SrPd2Bi [Pmmn] | PET-OMat-S (machine-learned potential) | volume 25.4 Å³/atom
Ta3ZnC2 [P63/mmc], B substituting for C, 1 in 16 | SevenNet-0 (machine-learned potential) | substitution energy 0.09 eV
Ni$_{6}$Cu$_{3}$Sn$_{2}$Sb [P$\bar{3}$m1], point defect Au$_\text{Ni}$ (next to 4 Cu, 1 Sb and 3 Sn), 1 out of 24 | DFT-r2SCAN | density of states within about 0.4 eV of the Fermi level 0.510 states/eV per atom
Zr$_{6}$Al$_{2}$GaN$_{3}$ [C2/m] | HSEsol | density of states within about 0.4 eV of the Fermi level 0.294 states/eV per atom | energy of mixing from Zr2GaN and Zr2AlN in the R-3m structure 3.256 meV/atom